alpha-quartz SiO₂, O self-interstitial paired with a S substitutional on O, charge -1, spin 1/2, about C1 symmetry, nucleus: O with 2 Si at 1.62 Å, 2.77 Å from the atom with the most spin by HSE06 (remark: this charge is never the stable one) => smallest-magnitude principal value of the ¹⁷O hyperfine tensor -5.57 MHz, principal component of A(¹⁷O) with the second-largest magnitude -5.73 MHz, ¹⁷O HFC principal value A_ii (greatest in magnitude) -14.5 MHz, core correction A_1c to the ¹⁷O Fermi-contact hyperfine coupling 1.98 MHz
θ-Al₂O₃, H interstitial paired with a vacancy on the Al sublattice, charge 0, spin 1, on the Al site with 4 O at a mean 1.77 Å, about C1 symmetry, nucleus: Al with 4 O at 1.75 to 1.80 Å, 3.4 Å from the atom with the most spin by HSE06 (remark: the isotropic part lacks core polarization) => isotropic ²⁷Al HFCC -7.96 MHz, ²⁷Al dipolar hyperfine coupling b (A_∥ = a_iso + 2b) -0.33 MHz
monoclinic HfO₂, Li interstitial paired with a Sn substitutional on Hf, net spin 0 μB at charge +1 and 1 μB at charge 0 by DD-r²SCAN + one-dimensional multiphonon theory with HSE06 coupling (remark: one charge is never the lowest (negative U); from an extrapolated curve; near or past the s-wave limit, so it only shows fast capture; such values missed their lab check badly, and real capture can be far faster) => electron capture cross section by direct multiphonon emission at room temperature for the defect in charge state +1 7.7e-13 cm²